Simulation summary

According to r²SCAN+SOC, intermetallic SrIrCuZn (R3m) (-1.5% uniaxial strain along [1-100], other dimensions held) has a calculated band gap of 0.00 eV.
According to PET-MAD-S 1.6 (machine-learned potential), intermetallic PtAu3Al8 (Pm-3m) has a transverse speed of sound in a polycrystal of 2.231 km/s and an elastic Debye temperature of 284.6 K.
At the HSE level, Cd4Zn2Se5Te (P3m1) (at 0.5 GPa) shows a calculated band gap of 0.78 eV.
According to LDA, RuIrNiAl3 (P4mm) has a calculated band gap of 0.00 eV.
According to GGA-PBEsol, intermetallic Ca2Au2Ga (C2/m) has a volume of 22.5 Å³ per atom.
At the GGA-PBEsol level, intermetallic TiCo5 (Cmmm) shows a volume of 10.9 Å³ per atom.
According to GGA-PBEsol, Cs3PS3 (R3m) (-0.75% uniaxial strain along [1-100]) has a lowest optical phonon at the zone centre (negative if imaginary) of 42.69 cm⁻¹, a mean electronic relative permittivity of 4.205 and a long-wavelength refractive index (mean over directions) of 2.051.
At the GGA-PBEsol level, CsKAg2Te2 (cesium potassium silver telluride) (P-3m1) (on the lattice of CsKNa2Te2) (remark: without LO-TO splitting) shows a top optical phonon of 145 cm⁻¹.